PBEsol predicts that elpasolite Cs2NaYBr6 [Fm-3m] (remark: without LO-TO splitting) has a maximum zone-center phonon frequency (no LO-TO splitting) of 202 cm-1.
rVV10 predicts that triclinic C5H4N2O3S2 [P-1] (remark: doubtful) has a reciprocal of the direction-averaged inverse hole effective mass of 1.864 m₀.
HSE06 gives trigonal CsGeO6Cl [P312] (+1.6% strain applied along the [11-20] axis) a lattice parameter a of 4.716 Å, a unit cell dimension c of 6.794 Å, a crystallographic density D_x of 4.230 g cm⁻³, an avg. NN distance r_NN of 1.838 Å, a minimum first-shell distance around Cs of 3.015 Å and a largest Cs–ligand distance in the first coordination shell of 3.027 Å.
HSE06 gives orthorhombic SrCaPb2Te4 [Cmmm] a computed band gap E_g of 1.51 eV.
HSE06 predicts that Ba2Sb3AsP2 [P1] has a computed E_g^dir of 1.042 eV.
PET-MAD-S 1.6 (machine-learned potential) predicts that Ca2SnO4 [Pbam] (+3% biaxial strain in the (100) plane) has an energy difference ΔE with respect to the unstrained lattice of 17.49 meV per atom and a ⟨σ_∥⟩ (tension positive) of 6.893 GPa.
PBEsol+DMFT predicts that cubic Co21Ga2B6 [Fm-3m] (under an applied pressure of 2 GPa) has a largest paramagnetic-state d-shell local moment at long times of 0.611 Bohr magnetons, a largest instantaneous d-electron local moment of 1.604 Bohr magnetons and a quasiparticle mass enhancement of 1.764.
TM predicts that orthorhombic ordered W0.5Mo0.5Te2 [Amm2] (remark: doubtful) has an electron effective mass m* of 0.53 m₀.
OFR2 predicts that La2OsRhSi4 [Amm2] has an average DOS within approximately ±0.2 eV of the Fermi level of 0.435 states/eV per atom.
PET-MAD-S 1.6 (machine-learned potential) predicts that Ti8Al4CN3 [P-3m1] (-1% uniaxial strain along [1-100]) has a volume per atom of 13.3 Å³ per atom.
r²SCAN-L predicts that orthorhombic Ca4AgSnN2 [Amm2] (+1.2% strain applied along the [001] axis) has an average DOS within approximately ±0.2 eV of the Fermi level of 0.276 states/eV per atom.
LDA predicts that hexagonal LaNbB4 [P6/mmm] has an average DOS within approximately ±0.2 eV of the Fermi level of 0.157 states/eV per atom.